Calculated properties

Ag2MgGeS4 in P-42m by perturbation theory (r2SCAN) -> electronic permittivity, as AMSET was given it 5.8